Calculated properties

compound	symmetry	system	method	remark	result
Heusler Cu₂TiIn	Fm3̄m, no. 225	(110) facet	r2SCAN meta-GGA	-	r²SCAN adsorption energy E_ads of molecularly adsorbed H₂ -0.46 eV
Zn₂Fe₃RhO₈	P4₃32, no. 212	-	r2SCAN+U	the magnetic order is undecided	magnetization M 1.07 μB/atom
Heusler Co₂NbSn	-	-	r2SCAN meta-GGA	-	G-modulus 86 GPa; E 223 GPa
CuFe2Mo3O12	P-1	-	r2SCAN+U	the magnetic order is undecided	magnetization M 0.06 μB/atom